DFT results

1. polar orthorhombic (Pca21) ZrO2 with Ca on 3.12% of the cation sites and Mo on 3.12% of the cation sites, stress-free, one quasi-random Zr30CaMoO64 cell: r2SCAN+rVV10 effective coordination of Ca atoms 6.8, mean Ca bond length 2.302 Å, effective coordination of Zr atoms 6.7, mean Zr bond length 2.143 Å, effective coordination of Mo atoms 5.9, mean Mo bond length 1.956 Å
2. Ca-doped antipolar orthorhombic Pbca Hf0.5Zr0.5O2 with 3.12% Ca on the cation sites and 1.56% charge-compensating O vacancies on the O sites, -1% biaxial strain relative to the polar phase's (001) plane, lowest-energy orientation for this phase, one Zr16Hf15CaO63 SQS cell: r2SCAN+rVV10 effective coordination of Ca atoms 6.0, mean Ca bond length 2.295 Å, effective coordination of Hf atoms 6.7, mean Hf bond length 2.122 Å, effective coordination of Zr atoms 6.7, mean Zr bond length 2.142 Å
3. tetragonal (P42/nmc) HfO2 with Ca on 3.12% of the cation sites and compensating vacancies on 1.56% of the O sites, clamped to the polar phase's (111) plane at +3% biaxial strain, in its own lowest orientation, one quasi-random Hf31CaO63 cell: r2SCAN+rVV10 (remark: the tetragonal cell is distorted, and is tetragonal only on average) effective coordination of Ca atoms 5.9, mean Ca bond length 2.312 Å, effective coordination of Hf atoms 6.6, mean Hf bond length 2.138 Å, effective coordination of O atoms 3.4, mean O bond length 2.143 Å
4. Pbca Hf0.5Zr0.5O2 doped with 3.12% Ca on the cation sublattice, with 1.56% charge-compensating plus 1.56% uncompensated vacancies on the O sublattice, fully relaxed Zr16Hf15CaO62 supercell, one special quasi-random structure: r2SCAN+rVV10 effective coordination of Ca atoms 6.0, mean Ca bond length 2.316 Å, effective coordination of Hf atoms 6.6, mean Hf bond length 2.125 Å, effective coordination of Zr atoms 6.5, mean Zr bond length 2.144 Å